First-principles data

NiCo3Rh2 (space group C2/m, monoclinic)
functional: HSE06 hybrid DFT
calculated bandgap energy: 0.00 eV

Y2RuCo, (110) film, about 7 Å thick, with Cu for the outermost Co
functional: HSE06 hybrid DFT
calculated bandgap energy: 0.00 eV

LiSbSe2 (space group I41/amd)
functional: DFT (PBEsol)
calculated bandgap energy: 0.00 eV

Ti4TaFe5 (space group P4/mmm), (110) surface, 8.3 Å film
functional: DFT (PBEsol)
calculated bandgap energy: 0.00 eV

MnP-type nickel monosilicide
functional: LDA (VWN)
calculated bandgap energy: 0.00 eV
experimental value: band gap 0 eV (metallic, no gap)

In4Be2SiGeN8 (space group Amm2, orthorhombic)
functional: AM05
calculated bandgap energy: 1.13 eV

W2Ta2C3Si(010) slab (space group C2/m, monoclinic), 7.7 Å slab
functional: HSE12s
calculated bandgap energy: 0.00 eV

Bi2La3Te(100) slab (space group Immm, orthorhombic), 9.2 Å slab
functional: HSE06 hybrid DFT
calculated bandgap energy: 0.00 eV